First-principles data

crystal & space group & system & theory & remark & result \\
\hline
KFeTa2O6 (potassium iron tantalum oxide) & Fm-3m, #225 & - & MACE-MPA-0 (machine-learned potential) & not the ground state & bulk modulus B0 187 GPa \\
Co4CuRuAl2 intermetallic & Cmmm, #65 & - & GGA-PBEsol & - & total magnetic moment per atom 0.3 μ_B/atom \\
LiZrCoSi (lithium zirconium cobalt silicide) & F-43m, #216 & with the lattice vectors of LiZrIrSi & GGA-PBEsol & - & total magnetic moment per atom 0.0 μ_B/atom \\
Zr6FeCd5 & Immm & on the lattice of Zr6FeZn5 & GAM & - & calculated electronic band gap 0.0 eV \\
HfSnO4 & Cmmm & - & HSE & - & cell volume per atom 12 Å³/atom \\
CeIr3B (cerium iridium boride) & Pm-3m, #221 & (001) biaxial strain, ε = -0.8% & GGA-PBEsol & - & ρ 16.21 g/cm3; mean nearest-neighbor separation 2.274 Å; min. B–1NN distance 2.094 Å; maximum distance from B to its first-shell neighbors 2.125 Å; perpendicular strain ε⊥ along the (001) normal 0.703 % \\
Zn4Mg4S7Se & P3m1, #156 & (10-10)-plane biaxial strain: +3%, cell clamped out of plane & MACE-MPA-0 (machine-learned potential) & - & ΔE vs. the undeformed cell 16.05 meV per atom; average in-plane stress (tensile positive) 3.598 GPa \\
FeBiO (iron bismuth oxide) & R-3m, #166 & - & r²SCAN & - & total magnetic moment per atom 1.3 μ_B/atom \\